{"compound": "RuSeTe", "space_group": "P2₁/c, monoclinic", "method": "r2SCAN meta-GGA", "heat of formation [eV atom⁻¹]": -0.44}
{"compound": "CdZn₂SeTe₂", "space_group": "I4̄m2, tetragonal", "method": "DFT-LDA", "remark": "doubtful: it includes the strain energy of another functional's geometry", "heat of formation [eV atom⁻¹]": -0.41}
{"compound": "ordered In₀.₈Al₀.₂Sb", "space_group": "I4̄m2, tetragonal", "method": "BEEF-vdW", "remark": "doubtful: it includes the strain energy of another functional's geometry", "heat of formation [eV atom⁻¹]": -0.09}
{"compound": "Mo₃Ti₂S₅Se₅", "space_group": "Cm, monoclinic", "method": "SevenNet-0 (machine-learned potential)", "remark": "doubtful: it includes the strain energy of another functional's geometry", "heat of formation [eV atom⁻¹]": -0.91}
{"compound": "SrLaBiZrO₆", "space_group": "R3, rhombohedral", "method": "MS2", "remark": "doubtful: it includes the strain energy of another functional's geometry", "heat of formation [eV atom⁻¹]": -2.80}
{"compound": "ordered In₀.₅Ga₀.₅S", "space_group": "C2/c, monoclinic", "method": "WC", "heat of formation [eV atom⁻¹]": -0.54}
{"compound": "ordered LaIn₀.₅Ga₀.₅O₃", "space_group": "P2₁/c, monoclinic", "method": "HSE06 hybrid DFT", "heat of formation [eV atom⁻¹]": -2.74}
{"compound": "NiCu₅", "space_group": "C2/m, monoclinic", "method": "DFT-LDA", "remark": "doubtful: it includes the strain energy of another functional's geometry", "heat of formation [eV atom⁻¹]": 0.03}
{"compound": "Ba₃SrPt₃", "space_group": "R3̄, rhombohedral", "method": "PET-OMat-S (machine-learned potential)", "heat of formation [eV atom⁻¹]": -0.67}
{"compound": "Ti₆AsPO", "space_group": "Cm, monoclinic", "method": "r2SCAN meta-GGA", "heat of formation [eV atom⁻¹]": -1.34}
{"compound": "CaMnF₆", "space_group": "Fm3̄m, cubic", "method": "MS-B86bl", "remark": "doubtful: it includes the strain energy of another functional's geometry", "heat of formation [eV atom⁻¹]": -2.92}
{"compound": "Tl₂Se₅", "space_group": "C2/m, monoclinic", "method": "WC", "remark": "doubtful: it includes the strain energy of another functional's geometry", "heat of formation [eV atom⁻¹]": -0.11}
{"compound": "La₂YIn₃Te₆", "space_group": "C2/m, monoclinic", "method": "GGA-PBEsol", "heat of formation [eV atom⁻¹]": -0.98}
{"compound": "SnAsSe₃", "space_group": "P6₃mc, hexagonal", "system": "sheet, 1-layer slab", "method": "rev-vdW-DF2", "heat of formation [eV atom⁻¹]": -0.17}
{"compound": "Ba₃NiRu₂Ir₃Sb₆", "space_group": "F222, orthorhombic", "method": "r2SCAN+rVV10", "remark": "doubtful: it includes the strain energy of another functional's geometry", "heat of formation [eV atom⁻¹]": -0.53}
{"compound": "Mn₃NiSn₈", "space_group": "P422, tetragonal", "method": "r2SCAN meta-GGA", "remark": "not the ground state", "heat of formation [eV atom⁻¹]": 0.02}
{"compound": "SrCuO₆I", "space_group": "P312, trigonal", "method": "r2SCAN+D4", "remark": "doubtful: it includes the strain energy of another functional's geometry", "heat of formation [eV atom⁻¹]": -1.27}
{"compound": "ordered Al₁.₅In₀.₅O₃", "space_group": "C2/m, monoclinic", "method": "r2SCAN+D3(BJ)", "remark": "doubtful: it includes the strain energy of another functional's geometry", "heat of formation [eV atom⁻¹]": -2.80}
{"compound": "ordered Zr₀.₅Ti₀.₅Te₀.₅SeS₀.₅", "space_group": "P2/m, monoclinic", "method": "r2SCAN+rVV10", "remark": "doubtful: it includes the strain energy of another functional's geometry", "heat of formation [eV atom⁻¹]": -1.36}
{"compound": "ordered Nb₂WSi₀.₅Ge₁.₅", "space_group": "Amm2, orthorhombic", "method": "r2SCAN meta-GGA", "heat of formation [eV atom⁻¹]": -0.31}
{"compound": "NaLi2AcP2", "space_group": "P-3m1", "method": "PET-OMat-S (machine-learned potential)", "heat of formation [eV atom⁻¹]": -0.91}
{"compound": "TiWO₄", "space_group": "C2/m, monoclinic", "method": "GGA-PBEsol", "heat of formation [eV atom⁻¹]": -2.44}
{"compound": "Cs₄H₃Br", "space_group": "Pmmm, orthorhombic", "method": "HSE06 hybrid DFT", "heat of formation [eV atom⁻¹]": -0.60}
{"compound": "BaCuCrTe₃", "space_group": "P2₁/m, monoclinic", "method": "MACE-MPA-0 (machine-learned potential)", "heat of formation [eV atom⁻¹]": -0.69}
{"compound": "RbInPo", "space_group": "Cmcm, orthorhombic", "method": "GGA-PBEsol", "heat of formation [eV atom⁻¹]": -0.52}
{"compound": "ordered Sr₀.₅Ca₀.₅ZrN₂", "space_group": "Imma, orthorhombic", "method": "DFT-LDA", "remark": "doubtful: it includes the strain energy of another functional's geometry", "heat of formation [eV atom⁻¹]": -1.82}
{"compound": "tetragonal TlS", "space_group": "I4/mcm, tetragonal", "lab value": "formation enthalpy = -52.72 kJ/mol (298 K)", "method": "r2SCAN meta-GGA", "heat of formation [eV atom⁻¹]": -0.33}
{"compound": "Ni5Ge", "space_group": "Cmme", "method": "AM05", "remark": "doubtful: it includes the strain energy of another functional's geometry", "heat of formation [eV atom⁻¹]": -0.19}
{"compound": "W₂Al₃Ge", "space_group": "Amm2, orthorhombic", "method": "r2SCAN meta-GGA", "heat of formation [eV atom⁻¹]": 0.03}
{"compound": "Ti₂Sn", "space_group": "I4/mmm, tetragonal", "method": "r2SCAN meta-GGA", "heat of formation [eV atom⁻¹]": -0.35}
{"compound": "Y₂FeGa₆", "space_group": "Fm3̄m, cubic", "method": "DFT-LDA", "remark": "doubtful: it includes the strain energy of another functional's geometry", "heat of formation [eV atom⁻¹]": -0.58}
{"compound": "ordered Cd₀.₅Hg₀.₅O", "space_group": "Pmmn, orthorhombic", "method": "DFT-LDA", "heat of formation [eV atom⁻¹]": -1.17}